DFT results

crystal	symmetry	system	functional	remark	vacuum work function [eV]
Mn-Ru-Al compound MnRu₅Al₄	P4/mmm	(110) surface, 4.2 Å thin film	LDA	-	4.71
In-Sn compound InSn	P6̄m2	(112̄0) surface, 9.7 Å thin film	LDA	-	4.02
marcasite iron disulfide	Pnnm	(100) surface, 4.4 Å thin film	PBEsol	-	4.83
vanadium molybdenum silicide (VMo₄Si₃)	I4/mcm	(101) surface, 4.3 Å thin film	HSE06	-	4.48
Ta-Nb-Co compound TaNb₂Co₉	R3̄m	(0001) surface, 12.3 Å thin film	SOGGA	-	4.82
Ni-Al compound Ni₇Al₃	C2/m	(010) surface, 3.6 Å thin film	HSE06	-	4.63
lanthanum iridium germanide (LaIrGe₂)	-	(001) film, approx. thickness 9 Å, Pt instead of the outermost Ir	BEEF-vdW	-	4.11
Ru-Co-Cu compound RuCo₂Cu	I4̄m2	(100) surface, 7.0 Å thin film	rev-vdW-DF2	-	4.93
niobium selenide (NbSe₅)	Cmcm	sheet, thickness 1 layer	r²SCAN+D3(BJ)	doubtful	4.36
Sc-Rh compound ScRh₃	Pm3̄m	(311) surface, 5.8 Å thin film	r²SCAN+rVV10	-	4.08
Zr-Ag compound Zr₄Ag	I4/mmm	(001) surface, 10.6 Å thin film	rev-vdW-DF2	-	4.26
Hf2Sb	I4/mmm	(001) surface, 9.4 Å film	HLE17	-	4.22
La-Ir-Pt compound La₃IrPt	C2/m	(110) surface, 8.2 Å thin film	PBEsol	-	2.91
palladium nickel germanide (PdNi₂Ge₂)	Pm	(010) surface, 9.2 Å thin film	BLYP	-	4.25
VMoC	P3m1	(11-20) surface, 5.9 Å film	r2SCAN	-	3.92
Zr-Ti-Sn compound ZrTiSn	-	(001) film, ~8 Å thick, indexed on the ordered crystal's axes, outermost Sn replaced by Ga	PBEsol+SOC	-	3.61